Calculations on Ru(EtCp)(dmpd) adsorbed on Ru(0001) precovered with 0.6 (EtCp) per nm² (1.59 nm² cell, dmpd: 2,4-dimethylpentadienyl) with rev-vdW-DF2 yield a nearest surface Ru distance from adsorbate C of 2.33 Å, a nearest surface Ru distance from adsorbate H of 1.92 Å, a maximum Ru-C bond length within the adsorbate of 2.29 Å, a maximum C-C bond length within the adsorbate of 1.53 Å and an intra-adsorbate C–H bond length of 1.15 Å.